{"compound": "Ce-substituted wurtzite Zn0.67Mg0.33O (cation-site fraction 2.08%) with compensating cation vacancies (cation-site fraction 2.08%)", "system": "0 GPa, Zn30Mg16CeO48 quasirandom supercell, single configuration", "method": "r2SCAN+rVV10", "ρ [g cm⁻³]": 4.798, "effective polar phonon frequency perpendicular to c [1/cm]": 382, "effective frequency of polar phonons polarized along c [1/cm]": 384}
{"compound": "orthorhombic Al1 Hf1", "space_group": "Cmcm, no. 63", "system": "antisite mixing between the sublattices, long-range order parameter S = 0.75, with 1 fully ordered and 0 fully disordered", "method": "GGA-PBEsol", "remark": "a cell changed shape, which a film might not allow", "mass density [g cm⁻³]": 9.15, "volume dilatation referred to a perfect lattice of as many sites (uncertain by no less than 0.5 percentage points) [%]": 0.9}
{"compound": "ZrO2:Sn (25 cat%) in the monoclinic P21/c phase", "system": "0 GPa, Zr24Sn8O64 quasirandom supercell, single configuration", "method": "r2SCAN+rVV10", "ρ [g cm⁻³]": 6.125, "effective IR-active phonon frequency [1/cm]": 328}
{"compound": "monoclinic (P21/c) HfO2 with Ce on 12.5% of the cation sites", "system": "stress-free, one quasi-random Hf28Ce4O64 cell", "method": "r2SCAN+rVV10", "ρ [g cm⁻³]": 9.658, "effective IR-active phonon frequency [1/cm]": 329}
{"compound": "wurtzite AlN with Be on 4.17% of the cation sites and O on 4.17% of the anion sites", "system": "stress-free, one quasi-random Al46Be2N46O2 cell", "method": "r2SCAN+rVV10", "ρ [g cm⁻³]": 3.257, "effective polar phonon frequency perpendicular to c [1/cm]": 668, "effective frequency of polar phonons polarized along c [1/cm]": 621}
{"compound": "solid Cu3(C5H7N2)3 (C5H7N2 has SMILES Cc1cc(C)[n-]n1)", "system": "crystal of discrete molecules packed in P-1, 2 f.u. in the primitive cell", "method": "rev-vdW-DF2", "mass density [g cm⁻³]": 1.837}
{"compound": "solid C8H5F15Si (SMILES CC[Si](C(F)(F)C(F)(F)F)(C(F)(F)C(F)(F)F)C(F)(F)C(F)(F)F)", "system": "crystal of discrete molecules, P212121, 4 f.u. per primitive cell", "method": "rev-vdW-DF2", "mass density [g cm⁻³]": 2.031, "smallest unit cell dimension [Å]": 8.502, "second largest of the lattice parameters a, b and c [Å]": 8.710, "largest lattice constant [Å]": 18.290}
{"compound": "polar orthorhombic (Pca21) Hf0.5Zr0.5O2 with Y on 6.25% of the cation sites and compensating vacancies on 1.56% of the O sites", "system": "(001) film at -1% biaxial strain, one quasi-random Hf15Zr15Y2O63 cell", "method": "r2SCAN+rVV10", "ρ [g cm⁻³]": 8.126, "effective IR-active phonon frequency [1/cm]": 312}
{"compound": "polar o-HfO2 with 50% of the cations replaced by Zr", "system": "0 GPa, Hf16Zr16O64 quasirandom supercell, single configuration", "method": "r2SCAN+rVV10", "ρ [g cm⁻³]": 8.272, "effective IR-active phonon frequency [1/cm]": 310}
{"compound": "La-doped polar orthorhombic (Pca2_1) HfO2 with La on 6.25% of cation sites, compensating vacancies on 1.56% and uncompensated vacancies on 3.12% of the O sites", "system": "0 GPa, Hf30La2O61 quasirandom supercell, single configuration", "method": "r2SCAN+rVV10", "ρ [g cm⁻³]": 10.223, "effective IR-active phonon frequency [1/cm]": 300}
{"compound": "O-deficient Ca-doped monoclinic Hf0.5Zr0.5O2 (P21/c), 3.12% of cations replaced by Ca, 1.56% of O sites vacant to balance the dopant and 3.12% more vacant and uncompensated", "system": "0 GPa, Zr16Hf15CaO61 quasirandom supercell, single configuration", "method": "r2SCAN+rVV10", "ρ [g cm⁻³]": 7.700, "effective IR-active phonon frequency [1/cm]": 342}
{"compound": "In-doped polar orthorhombic HfO2 (Pca2₁) with In on 6.25% of cation sites and charge-compensating vacancies on 1.56% of O sites", "system": "(001) film, in-plane biaxial strain -2%, a single quasi-random Hf30In2O63 configuration", "method": "r2SCAN+rVV10", "ρ [g cm⁻³]": 10.556, "effective IR-active phonon frequency [1/cm]": 326}
{"compound": "crystalline Os(acac)3", "system": "molecular crystal, P21/c, Z = 4 per primitive cell, hypothetical packing taken from the Ru analogue, ordered model of a disordered structure", "method": "rev-vdW-DF2", "mass density [g cm⁻³]": 2.007, "length of the crystallographic unique axis [Å]": 7.427}
{"compound": "tetragonal N1 W2", "space_group": "I41/amd, no. 141", "system": "randomly distributed C_N substitutional defects, concentration 9% on the nitrogen sublattice, 3.1 per 100 sites overall", "method": "GGA-PBEsol", "mass density [g cm⁻³]": 17.8, "volume dilatation referred to a perfect lattice of as many sites (uncertain by no less than 0.5 percentage points) [%]": 0.2}
{"compound": "tetragonal Mo1 Si2", "space_group": "I4/mmm, no. 139", "system": "hydrogen atoms inserted at random interstitial positions, N_defects/N_sites = 12.2/100", "method": "GGA-PBEsol", "mass density [g cm⁻³]": 6.16, "volume dilatation referred to a perfect lattice of as many sites (uncertain by no less than 0.5 percentage points) [%]": 3.2}
{"compound": "wurtzite AlN doped with 16.7% Gd on the cation sites", "system": "(0001) film, in-plane biaxial strain +1%, a single quasi-random Al40Gd8N48 configuration", "method": "r2SCAN+rVV10", "ρ [g cm⁻³]": 4.466, "effective polar phonon frequency perpendicular to c [1/cm]": 577, "effective frequency of polar phonons polarized along c [1/cm]": 508}
{"compound": "polar orthorhombic Hf0.5Zr0.5O2 whose cation sites are 3.12% Gd and 3.12% Ga, with 1.56% of the O sites vacant to compensate", "system": "0 GPa, Hf15Zr15GdGaO63 quasirandom supercell, single configuration", "method": "r2SCAN+rVV10", "ρ [g cm⁻³]": 8.146, "effective IR-active phonon frequency [1/cm]": 295}
{"compound": "Al2Ca", "space_group": "Fd-3m", "system": "randomly placed Al vacancies, 5.9 per 100 lattice sites, or 9% of the Al sites", "method": "GGA-PBEsol", "mass density [g cm⁻³]": 2.37, "volume dilatation referred to a perfect lattice of as many sites (uncertain by no less than 0.5 percentage points) [%]": -0.3}
{"compound": "Y-doped, O-deficient tetragonal ZrO2 (P42/nmc) with Y on 6.25% of cation sites and compensating vacancies on 1.56% of O sites", "system": "in-plane cell vectors of the polar phase's (001) plane scaled by +2% biaxial strain, own orientation of lowest energy, one special quasi-random Zr30Y2O63 cell", "method": "r2SCAN+rVV10", "remark": "the tetragonal cell is distorted, and is tetragonal only on average", "ρ [g cm⁻³]": 5.740, "effective IR-active phonon frequency [1/cm]": 226}
{"compound": "Zr-doped monoclinic (P21/c) HfO2 with 75% of the cation sites substituted, the dopants filling adjacent cation planes in turn, normal to the polar phase's c axis", "system": "fully relaxed Zr24Hf8O64 supercell", "method": "r2SCAN+rVV10", "ρ [g cm⁻³]": 6.915, "effective IR-active phonon frequency [1/cm]": 349}
{"compound": "Hf0.5Zr0.5O2:Ti (6.25 cat%) in the monoclinic P21/c phase", "system": "in-plane cell vectors of the polar phase's (111) plane scaled by +2% biaxial strain, own orientation of lowest energy, one special quasi-random Hf15Zr15Ti2O64 cell", "method": "r2SCAN+rVV10", "ρ [g cm⁻³]": 8.066, "effective IR-active phonon frequency [1/cm]": 332}
{"compound": "solid Ca(hmds)2(tmeda)", "system": "molecular crystal, space group C2/c, 2 formula units per primitive cell, hypothetical packing copied from the Sr analogue", "method": "rev-vdW-DF2", "mass density [g cm⁻³]": 1.092, "length of the crystallographic unique axis [Å]": 17.287}
{"compound": "Ba-doped polar orthorhombic ZrO2 (Pca2₁) with Ba on 3.12% of cation sites and charge-compensating vacancies on 1.56% of O sites", "system": "(001) film, in-plane biaxial strain -2%, a single quasi-random Zr31BaO63 configuration", "method": "r2SCAN+rVV10", "ρ [g cm⁻³]": 6.191, "effective IR-active phonon frequency [1/cm]": 317}
{"compound": "In-doped, O-deficient tetragonal ZrO2 (P42/nmc) with In on 6.25% of cation sites and compensating vacancies on 1.56% of O sites", "system": "in-plane cell vectors of the polar phase's (001) plane scaled by 0% biaxial strain, own orientation of lowest energy, one special quasi-random Zr30In2O63 cell", "method": "r2SCAN+rVV10", "ρ [g cm⁻³]": 6.077, "effective IR-active phonon frequency [1/cm]": 200}
{"compound": "solid Ni(C10H20N3S2)2 (C10H20N3S2 has SMILES CCN(CC)C(=S)N=C([S-])N(CC)CC)", "system": "crystal of discrete molecules packed in P-1, 2 f.u. in the primitive cell", "method": "rev-vdW-DF2", "mass density [g cm⁻³]": 1.345, "lowest optical phonon frequency at Γ [1/cm]": 23}
{"compound": "amorphous phase of Ru37Ta37N26", "system": "without spin polarization", "method": "PBEsol on rescaled r2SCAN cells", "remark": "not checked against measurements; a learned potential made the glass", "ρ [g cm⁻³]": 13.43}
{"compound": "orthorhombic Si2 Ti1", "space_group": "Fddd, no. 70", "system": "random vacancies on the Si sublattice, concentration 4% on the silicon sublattice, 2.9 per 100 sites overall", "method": "GGA-PBEsol", "mass density [g cm⁻³]": 4.09, "volume dilatation referred to a perfect lattice of as many sites (uncertain by no less than 0.5 percentage points) [%]": -0.1}
{"compound": "solid Zr(C6H10NO)2(NEt2)2 (C6H10NO has SMILES CN=C(C)C=C(C)[O-])", "system": "crystal of discrete molecules packed in C2/c, 2 f.u. in the primitive cell", "method": "rev-vdW-DF2", "mass density [g cm⁻³]": 1.261, "length of the crystallographic unique axis [Å]": 15.306}
{"compound": "solid Zr2(NMe2)6I2", "system": "crystal of discrete molecules packed in P-1, 2 f.u. in the primitive cell", "method": "rev-vdW-DF2", "mass density [g cm⁻³]": 2.013}
{"compound": "solid Hf(C11H19O2)4 (C11H19O2 has SMILES CC(C)C(=O)C=C([O-])CC(C)(C)C)", "system": "molecular crystal, space group C2/c, 2 formula units per primitive cell", "method": "rev-vdW-DF2", "mass density [g cm⁻³]": 1.338, "length of the crystallographic unique axis [Å]": 17.237, "lowest optical phonon frequency at Γ [1/cm]": 22}
{"compound": "cubic Hf1 N1", "space_group": "Fm-3m, no. 225", "system": "randomly distributed C_N substitutional defects, concentration 6% on the nitrogen sublattice, 2.9 per 100 sites overall", "method": "GGA-PBEsol", "mass density [g cm⁻³]": 14.0, "volume dilatation referred to a perfect lattice of as many sites (uncertain by no less than 0.5 percentage points) [%]": 0.5}
{"compound": "wurtzite-type GaN with lithium substituted on 8.33% and tantalum on 8.33% of the cation sites", "system": "0 GPa, Ga40Li4Ta4N48 quasirandom supercell, single configuration", "method": "r2SCAN+rVV10", "ρ [g cm⁻³]": 6.292, "effective polar phonon frequency perpendicular to c [1/cm]": 520, "effective frequency of polar phonons polarized along c [1/cm]": 417}